We ran BEEF-vdW on a neutral Mg vacancy (V(Mg)) (site 3 of 3) in SrMg6Sn2 (No. 123) (36-atom cell, μ_i = μ_i(pure element)) (remark: doubtful: it includes the strain energy of another functional's geometry) and found that its formation energy is 0.70 eV.

We ran DFT-LDA on a substitutional Ga impurity at the Pb site (Ga(Pb)) in PbHgSSe (No. 156) (1 out of 9) (remark: doubtful: it includes the strain energy of another functional's geometry) and found that its substitution energy is 0.72 eV.

When NiAsO4 (I41md) is calculated with DFT-LDA, the magnetic moment is 0.15 μB per atom.

We ran r2SCAN meta-GGA on Zr3TaN2 (Cmcm) and found that its volume is 15.3 Å³ per atom.

We ran PBEsol+DMFT on D019 WCo3 (P63/mmc) and found that its largest lasting moment of a d shell in the paramagnet is 0.206 μB and its largest instantaneous moment of a d shell is 1.453 μB.

We ran LMBJ on a substitutional Rh impurity at the Si site (Rh(Si)) in cubic perovskite strontium metasilicate (1 out of 8) and found that its net spin moment of the cell is 1 μB and its largest spin moment on one atom is 0.442 μB.

When a (110)-oriented surface of VSnS4 (No. 74) (4.9-Å-thick slab) is calculated with r2SCAN meta-GGA, the density of states within about 0.2 eV of the Fermi level is 0.266 states/eV per atom and the largest spin moment on one atom is 0.508 μB.

We ran r2SCAN meta-GGA on the (110) surface of IrRh (Pmmn) (8.8 Å film) and found that its density of states within about 0.2 eV of the Fermi level is 1.230 states/eV per atom.

When VH4O2ICl (No. 8) is calculated with r2SCAN meta-GGA (remark: not the ground state), the formation energy is -1.15 eV per atom.

We ran SCAN on ordered Sn0.5Ge0.5O2 (No. 65) and found that its theoretical widest gap near the Fermi level is 1.687 eV and its theoretical gap between filled and empty levels is 1.687 eV.

When Li4NpO5 (No. 87) is calculated with PBEsol+U, the magnetic moment is 0.10 μB per atom.

We ran HSE06 hybrid DFT on Pb substituting for Ag (13-fold site) in Ag2Cu (P4/nmm) (1 in 16) and found that its substitution energy is 0.23 eV.